Simulation summary

* ZnTe doped to 10^20.7 atoms/cm³ with sodium and to 10^19.5 atoms/cm³ with sulfur (grown at 1000 °C, anion share 1): VASP (PBEsol) decimal logarithm of the hole number density per cubic centimetre 19.98, acceptor ionization energy 0.0447 eV, log₁₀(compensating charge density/cm⁻³) 19.15, dopant chemical potential relative to saturation 0.249 eV
* magnesium-doped GaP with a dopant concentration of 10^16.9 cm⁻³, annealed at 550 °C after growth at 720 °C, an anion share of 0.9 and a hydrogen partial pressure of 10^−1 bar: VASP (PBEsol) decimal logarithm of the hole number density per cubic centimetre 16.88, acceptor ionization energy 0.0392 eV, dopant chemical potential relative to saturation -0.307 eV